| Compound | Space group | Case | Functional | Surface energy σ [J m⁻²] |
|---|---|---|---|---|
| orthorhombic Ba4ZnSi3 | Pmm2, #25 | (001) face | r²SCAN | 0.24 |